Crystal & Symmetry & Case & Theory & Remark & Result \\
\hline
Mg$_{2}$Y$_{3}$In & P4/mmm & (110) slab, 10.6 Å film & v2-sregTM & - & WF 3.8 eV \\
V$_{2}$Pd & Fd-3m & neutral vacant Pd site, 24-atom cell & N12 & - & DOS within ~0.4 eV of E$_{F}$ 1.042 states/eV per atom \\
CaRu$_{4}$Sn$_{6}$ & I-42m & (001) slab, 14.7 Å film & r²SCAN & - & avg. NN distance r$_{NN}$ 2.671 Å; slab thickness between the outermost nuclei 13.78 Å; closest atom–atom distance 2.569 Å \\
MnCr$_{2}$S$_{4}$ (manganese thiochromite) & P-1 & neutral vacant Cr site, 28-atom cell & v2-sregTM & doubtful: the moment doesn't fit the electron count, so bands are partly filled on this k-mesh & total spin moment m$_{s}$ of the cell 2.371 μ_B; largest single-site spin moment (m$_{max}$) 3.684 μ_B \\
Mg7In2 & P-31m & - & HSE & - & theoretical E$_{g}$ 0.0 eV \\
Ca$_{2}$Ir$_{2}$In & - & film with its surfaces parallel to the (100) planes, about 10 Å thick (on the ordered crystal's own axes), with Ba for the outermost Ca & GGA-PBEsol & - & WF 2.2 eV \\
CsNaHgF$_{6}$ & P312 & (11-20) slab, 8.9 Å film & HSE & doubtful: the cells may differ in a second way, such as a distortion that only some of them made, so their differences needn't come from the stated change & theoretical E$_{g}$ 0.4 eV \\
barium hexafluorostannate & R-3m & - & HSE & - & photon energy at which the absorption coefficient reaches 10 μm⁻¹ 8.543 eV; reflectance (589 nm) 3.356 %; real part of the complex refractive index at 589 nm 1.449; Im(ñ) at 589 nm 0.000; real part of the complex refractive index at 193 nm 1.543; Im(ñ) at 193 nm 0.000 \\
TaNb2Ge2 & P4/mbm & (100) surface, 6.8 Å film & WC & - & DOS within ~0.2 eV of E$_{F}$ 0.955 states/eV per atom \\
UCuP$_{2}$ & I4/mmm & - & GGA-PBEsol & - & DOS within ~0.4 eV of E$_{F}$ 1.315 states/eV per atom; spin polarization near the Fermi level 54.32 %; largest single-site spin moment (m$_{max}$) 1.332 μ_B \\
CsZnBr$_{3}$ & C2/m & - & SevenNet-l3i5 (machine-learned potential) & - & average volume per atom 41 Å³/atom \\
Pd2Cu & I4/mmm & (110) surface, 9.6 Å film & HSE & doubtful: it includes the strain energy of another functional's geometry & surface energy per unit area 1.6 J/m^2 \\
chalcopyrite AgGaS2 & I-42d & Lu substituting for Ag, 1 in 10 & SevenNet-l3i5 (machine-learned potential) & - & substitutional energy -2.7 eV \\
In$_{6}$Al$_{2}$Sb$_{3}$P$_{3}$As$_{2}$ & Cm & - & vdW-DF3-opt2 & doubtful: it includes the strain energy of another functional's geometry & E$_{form}$ -0.2 eV/atom \\
Hf$_{2}$GaN & R3m & - & PET-MAD-S 1.6 (machine-learned potential) & - & E$_{form}$ -1.2 eV/atom \\
Pt$_{7}$Al & Fm-3m & neutral vacant Pt site (next to 12 Pt), 32-atom cell, Al-rich & PBEsol+SOC & - & formation energy 1.1 eV \\